V2CoRh9 in P4/mmm was studied in DFT (r2SCAN), where its largest spin moment within a sphere equals 2.26 μB.